DFT results

compound	symmetry	case	theory	remark	formation energy [eV]
InGa3TeSe3	P1	neutral antisite Se on the Te sublattice (Se_Te) (site 1 of 2), relative to the pure elements, supercell of 32 atoms	PET-MAD-S 1.6 (machine-learned potential)	doubtful: it includes the strain energy of another functional's geometry	-0.51
La2Ir4GeSi3	P-4m2	neutral vacancy on the La sublattice (V_La), relative to the pure elements, supercell of 30 atoms	DFT-HSE06	doubtful: it includes the strain energy of another functional's geometry	5.06